Calculated properties

r²SCAN+rVV10//rev-vdW-DF2 gives the reaction Si2Cl6* → 2 SiCl3* on Si-terminated tetragonal MoSi2(112) precovered with 2.4 (CH3)3CN per nm² (1.65 nm² cell) (remark: the same calculation in rev-vdW-DF2 missed its lab check on clean surfaces' barriers; only an estimate, as no saddle converged) an activation barrier from the adsorbed reactant of 1.98 eV and an energy of the transition state relative to the gas-phase reactant of 1.44 eV.
r²SCAN on r²SCAN+rVV10 geometries gives one He atom in borosilicate glass with four B to 15 Si (modelled as Si30B8O72) (at one cell's bottleneck, in a ring of 8 Si, 2 B and 10 O atoms, centred 1.99 Å from the nearest atom of the undisturbed glass, closest contact He to O 2.23 Å) (remark: not checked against measurements; the glass is a bond-switching model) a barrier to permeation (highest point of the easiest path through the glass, relative to the free gas) of 0.40 eV and a barrier to diffusion (highest point of the easiest path through the glass, relative to the lowest site) of 0.41 eV.